NiCr2O7 in P63/m, (10-10) surface / r²SCAN+U / IP 8.24 eV
InGaN2 in I-42d, (102) surface / r²SCAN+rVV10 / IP 5.61 eV
SiPF₇ (210) in P2₁3, no. 198 / DFT-r2SCAN / IP 8.07 eV
tungsten oxide WO₃ in P6, no. 168, (10-10) surface plane / DFT-r2SCAN / IP 8.14 eV
cadmium indium tin phosphide CdIn₂SnP₄ in I-42m, no. 121, (102) surface plane / r²SCAN+rVV10 / IP 5.37 eV
zinc nickel oxide ZnNiO₂ in P4/mmm, no. 123, (110) surface plane / r²SCAN+U / IP 4.94 eV
ScGeSe₃ (0001) in R-3, no. 148 / r²SCAN+rVV10 / IP 6.38 eV
CsPO₃ (101) in P-42₁c, no. 114 / DFT-r2SCAN / IP 6.21 eV
AlTiSbO₆ (110) in P4₂nm, no. 102 / r²SCAN+U / IP 7.84 eV
barium calcium oxide BaCa₂O₃ in P-3m1, no. 164, (10-12) surface plane / DFT-r2SCAN / IP 3.72 eV
CaGeN2 in Pca21, (010) surface / DFT-r2SCAN / IP 2.85 eV
iron aluminum nitride FeAlN₂ in Pna2₁, no. 33, (120) surface plane / DFT-r2SCAN / IP 4.63 eV